First-principles data

single Ag adatom at a close-packed step of Cu(100) by transition-state theory on PBEsol with r2SCAN+rVV10's prefactor (remark: the same calculation in r2SCAN+rVV10 missed its lab check on barriers; the prefactor is assumed, and may be tenfold off) => kex,down per path (T = 25 °C) 0.22 s⁻¹, kex,down per path (T = 100 °C) 90 s⁻¹, kex,down per path (T = 250 °C) 87000 s⁻¹, kex,down per path (T = 400 °C) 3.9e+06 s⁻¹